Calculated properties

- 1T-HfS2, Nb_{Hf}: DFT-HSE06 (remark: this method missed its lab check on levels) emission width at 300 K (hole capture at charge 0) 0.33 eV